Simulation summary

TaV4Mo3 (space group P4/mmm) was studied in HSE06, where its density of states within about 0.2 eV of the Fermi energy equals 0.911 states/eV per atom.
Within HSE06, C2 Ge2 Mn3 Mo1 (space group P3m1) (remark: doubtful: the cell isn't fully relaxed) is found to have a density of states within about 0.2 eV of the Fermi energy of 0.334 states/eV per atom, a degree of spin polarisation around EF of 3.29 % and a maximum spin magnetic moment on a single atom of 3.679 μ_B.
Ge3 Sn1 (space group R3m) (+1.5% biaxial strain parallel to (0001), zero out-of-plane strain) was studied in r2SCAN, where its density of states within about 0.2 eV of the Fermi energy equals 0.049 states/eV per atom, its elastic strain energy equals 4.781 meV per atom and its mean in-plane stress (negative in compression) equals 2.127 GPa.
C1 N1 V1 W1 (space group Pmn21) (same cell size and shape as NbWCN) was studied in OFR2, where its density of states within about 0.2 eV of the Fermi energy equals 0.137 states/eV per atom.
Within PBEsol+SOC, LaFe2Si (space group R-3m) is found to have a density of states within about 0.2 eV of the Fermi energy of 0.713 states/eV per atom, a maximum spin magnetic moment on a single atom of 1.522 μ_B and a maximum absolute site-resolved orbital moment m_orb of 0.027 μ_B.
Mg1 Te5 Zn4 (space group R-3m) was studied in r2SCAN, where its density of states within about 0.2 eV of the Fermi energy equals 0.343 states/eV per atom.
Within PBEsol, HfCo5 (space group Cmmm) is found to have a density of states within about 0.2 eV of the Fermi energy of 0.881 states/eV per atom, a degree of spin polarisation around EF of -44.09 %, a Voigt–Reuss–Hill shear modulus of 96.19 GPa, a Hill-averaged Young's modulus of 250.4 GPa, a maximum spin magnetic moment on a single atom of 1.366 μ_B and a Poisson's ratio (Hill) of 0.302.
Within PBEsol, S1 V1 (space group P-6m2) (same cell size and shape as TiS) is found to have a density of states within about 0.2 eV of the Fermi energy of 0.876 states/eV per atom, an average vF of 3.105 10⁵ m/s, an unscreened plasma energy averaged over polarisation directions of 4.228 eV, an intraband plasma frequency ωp (E ∥ ab) of 3.789 eV, a c-axis Drude plasma frequency of 4.991 eV and a direction-averaged ρλ of 9.698 10⁻¹⁶ Ω m².
Co4 Fe1 (space group R-3m) (same cell size and shape as IrCo4) was studied in LDA, where its density of states within about 0.2 eV of the Fermi energy equals 1.244 states/eV per atom, its degree of spin polarisation around EF equals -70.99 % and its maximum spin magnetic moment on a single atom equals 2.452 μ_B.
Within SCAN+rVV10, WC-type MoN (space group P-6m2) is found to have a density of states within about 0.2 eV of the Fermi energy of 0.522 states/eV per atom and an average vF of 6.612 10⁵ m/s.
MgCu4Al (space group F-43m) was studied in HSE06, where its density of states within about 0.2 eV of the Fermi energy equals 0.400 states/eV per atom.
Within PBEsol, Rh3Zn2Sb (space group P-3m1) is found to have a density of states within about 0.2 eV of the Fermi energy of 0.561 states/eV per atom.
Within rev-vdW-DF2, LiCuC2 (space group P4/mmm) is found to have a density of states within about 0.2 eV of the Fermi energy of 0.049 states/eV per atom.
Rh3 Sn1 (space group I4/mmm) (biaxially strained by -3% in the (100) plane) was studied in r2SCAN, where its density of states within about 0.2 eV of the Fermi energy equals 1.290 states/eV per atom, its average vF equals 2.097 10⁵ m/s, its elastic strain energy equals 28.82 meV per atom and its mean in-plane stress (negative in compression) equals -10.74 GPa.
Al3 Cu1 Sn2 Y3 (space group P-62m) was studied in HSE12s, where its density of states within about 0.2 eV of the Fermi energy equals 0.375 states/eV per atom.
Within TPSS, In1 Pd2 Ti1 (space group P4/mmm) is found to have a density of states within about 0.2 eV of the Fermi energy of 0.606 states/eV per atom and an average vF of 3.333 10⁵ m/s.
Within SOGGA11, Fe6SnSi (space group P4/mmm) is found to have a density of states within about 0.2 eV of the Fermi energy of 0.910 states/eV per atom, a degree of spin polarisation around EF of -29.35 % and a maximum spin magnetic moment on a single atom of 2.636 μ_B.
Within r²SCAN+SOC, Ga2 In1 P1 Sb2 (space group P3m1) (P = 6 GPa) is found to have a density of states within about 0.2 eV of the Fermi energy of 0.064 states/eV per atom.
Fe3 Ge2 Sn1 (space group P6/mmm) (uniaxially strained by -0.5% along [11-20]) was studied in BEEF-vdW, where its density of states within about 0.2 eV of the Fermi energy equals 0.882 states/eV per atom, its degree of spin polarisation around EF equals -20.08 %, its maximum spin magnetic moment on a single atom equals 1.790 μ_B, its elastic strain energy equals 0.240 meV per atom and its σ (uniaxial, tension positive) equals -0.863 GPa.
Al6 Nb1 Ti1 (space group C2/m) was studied in PBEsol, where its density of states within about 0.2 eV of the Fermi energy equals 0.332 states/eV per atom, its Voigt–Reuss–Hill shear modulus equals 100.9 GPa, its Hill-averaged Young's modulus equals 237.4 GPa, its Poisson's ratio (Hill) equals 0.176, its longitudinal sound velocity vl (polycrystalline) equals 7.991 km/s and its S-wave velocity of the polycrystalline material equals 5.008 km/s.
N5 Ru1 Ta2 V2 (space group P3m1) was studied in PBEsol, where its density of states within about 0.2 eV of the Fermi energy equals 0.362 states/eV per atom.
Within r2SCAN, Ag4 In1 La1 (space group Cmmm) is found to have a density of states within about 0.2 eV of the Fermi energy of 0.449 states/eV per atom, an unscreened plasma energy averaged over polarisation directions of 4.616 eV and a direction-averaged ρλ of 15.52 10⁻¹⁶ Ω m².
Within HSE06, Ge2 Ta1 Ti2 Zr1 (space group P4mm) is found to have a density of states within about 0.2 eV of the Fermi energy of 0.519 states/eV per atom.
NbZr3 (space group Pmm2) (on the lattice of HfZr3) was studied in rVV10, where its density of states within about 0.2 eV of the Fermi energy equals 1.551 states/eV per atom and its average vF equals 3.162 10⁵ m/s.
In2B3P5 (space group Imm2) (on the lattice of Ga2B3P5) was studied in PBEsol, where its density of states within about 0.2 eV of the Fermi energy equals 0.068 states/eV per atom.
Within r²SCAN+rVV10, Co3Ag2Ni3 (space group P3m1) is found to have a density of states within about 0.2 eV of the Fermi energy of 0.915 states/eV per atom, a degree of spin polarisation around EF of -69.73 % and a maximum spin magnetic moment on a single atom of 2.063 μ_B.
Within LDA, Ge1 P1 Sr1 (space group P4/nmm) is found to have a density of states within about 0.2 eV of the Fermi energy of 0.299 states/eV per atom.
In3 Mg1 Pd2 (space group P6/mmm) was studied in WC, where its density of states within about 0.2 eV of the Fermi energy equals 0.372 states/eV per atom.
Y4NO3 (space group Pm-3m) was studied in TPSS, where its density of states within about 0.2 eV of the Fermi energy equals 0.283 states/eV per atom.
Within LDA, Ca3 In1 O1 (space group Pm-3m) (P = 2 GPa) is found to have a density of states within about 0.2 eV of the Fermi energy of 0.759 states/eV per atom.
As2 Mo1 Ta1 (space group Imm2) was studied in r2SCAN, where its density of states within about 0.2 eV of the Fermi energy equals 0.336 states/eV per atom, its average vF equals 4.885 10⁵ m/s, its unscreened plasma energy averaged over polarisation directions equals 3.662 eV and its direction-averaged ρλ equals 19.22 10⁻¹⁶ Ω m².
Mg1 Rh5 (space group P-62m) was studied in LDA, where its density of states within about 0.2 eV of the Fermi energy equals 1.234 states/eV per atom.